Simulation summary

Compound  Symmetry  Theory  Energy of formation [eV/atom]
Na4FeRhO6  C2  r2SCAN+U  -1.57